DFT results

PBEsol+DMFT gives tetragonal NiCoS2 (P-4m2) (+1.5% uniaxial strain along [100], other dimensions held) a calculated band gap of 0.00 eV.